First-principles data

| Compound | Case | Theory | Remark | Lowest formation energy plus long-range migration barrier (charge +2) [eV] |
|---|---|---|---|---|
| V_O in low-density a-InGaZnO4 (5.24 g/cm³) | E_F at CBM, ½O2 as reference state, 168-atom structure no. 8 | HSE06 | a learned potential made the glass; not checked against measurements | 4.24 |